Simulation summary

Compound  Space group  Functional  V/N [A^3/atom]
Mg₃In₂Bi  P4/mmm  r²SCAN  24.1
Ba₂MnNbS₆  Fm3̄m  r²SCAN  22.9
SrPt₃P  Cmcm  r²SCAN  18.4
MnFe₆Al₅  Cmmm  r²SCAN  12.6
Cs₄RbNp₃O₁₂  Immm  r²SCAN  18.5
Ag₂SnAsS₄  P1  r²SCAN  21.2
Zr₆MoCo₅  Cmmm  r²SCAN  16.8
Li₃SmTb₂S₆  C2/m  r²SCAN  20.9
C₆H₂₀N₂S₆  P2/c  r²SCAN+rVV10  10.9
ordered Sr₀.₅Ca₀.₅Al  Cmcm  r²SCAN  34.8
La₃CuAu  Cmcm  r²SCAN  28.4
Ag4CuCl8  C2/m  r²SCAN+rVV10  22.6
CaAg₂Ga₃  C2/m  r²SCAN  19.4
Bi₂Cu₂ZrO₄Se₂  I4/mmm  r²SCAN  15.4
Cs₂CaMgP₂  P4̄m2  r²SCAN+rVV10  31.1
La₂Ir₄ZnP₃  P4̄m2  r²SCAN  17.2
Mg₃Ir₂In₃  P6̄2m  r²SCAN  18.9
ordered MgIn₀.₈Ga₀.₂  P4/mmm  r²SCAN  21.9
Mn3Ni  Fm-3m  r²SCAN  13.3
BaMnNpO₅  C2/c  r²SCAN+U  16.7
Cu₂PtS₄  Imma  r²SCAN  17.2
ordered Hf₀.₅Ti₀.₅Pd₂  C2/m  r²SCAN  16.0
MgZr₅In₆  C2/m  r²SCAN  21.8
RhZn  Pm3̄m  r²SCAN  13.3
PdAuZn2  Fm-3m  r²SCAN  14.7
TiPd₃In₂  Cmmm  r²SCAN  16.9
MnNi₅Ga₂  I4/mmm  r²SCAN  11.6
YSc₂Pd₉  P4/mmm  r²SCAN  16.2
Rb₂NbSCl₅  I4mm  r²SCAN+rVV10  27.3
CuAu2F8  P21/c  r²SCAN+U  13.7
Ag₇Zn₂Sn₂  Cm  r²SCAN  18.3
MgB₂O₄  Pbcn  r²SCAN  9.7